First-principles data

Calculations on Al2H5F (space group C2) with PET-OMAD-S (machine-learned potential) yield a volume of 8.8 Å³ per atom.